First-principles data

## RuSi (Pm-3m), dissolved Ag, rich limits set by the pure elements or spontaneous vacancies, ignoring other compounds
DFT-r2SCAN results
remark: this method missed its lab check; may not be converged with the cell's size; this route is in doubt
Q (V_Ru mechanism, equilibrium, Ru-rich, from the most stable site): 5.74 eV
equilibrium activation energy Q for diffusion via Si vacancies in the Ru-rich limit, measured from its lowest-energy site: 2.70 eV
equilibrium activation energy Q for diffusion via Ru vacancies in the Si-rich limit, measured from its lowest-energy site: 4.93 eV
Q (V_Si mechanism, equilibrium, Si-rich, from the most stable site): 2.97 eV

## Ru2Al3 (I4/mmm), Ca dissolved, rich limits set by the pure elements or spontaneous vacancies, ignoring other compounds
PBEsol on r2SCAN geometries results
remark: the same calculation in r2SCAN missed its lab check
Q (V_Ru mechanism, equilibrium, Ru-rich, from the most stable site): 6.37 eV
equilibrium activation energy Q for diffusion via Ru vacancies in the Al-rich limit, measured from its lowest-energy site: 3.10 eV

## RuTi (Pm-3m), Mg dissolved, rich limits set by the pure elements or spontaneous vacancies, ignoring other compounds
RPBE on r2SCAN geometries results
remark: the same calculation in r2SCAN missed its lab check; this route is in doubt
Q (V_Ru mechanism, equilibrium, Ru-rich, from the most stable site): 9.04 eV
equilibrium activation energy Q for diffusion via Ru vacancies in the Ti-rich limit, measured from its lowest-energy site: 4.89 eV

## RuAl (Pm-3m), dissolved Ir, rich limits set by the pure elements or spontaneous vacancies, ignoring other compounds
optB86b-vdW on r2SCAN geometries results
remark: the same calculation in r2SCAN missed its lab check
Q (V_Ru mechanism, equilibrium, Ru-rich, from the most stable site): 4.17 eV
equilibrium activation energy Q for diffusion via Ru vacancies in the Al-rich limit, measured from its lowest-energy site: 2.91 eV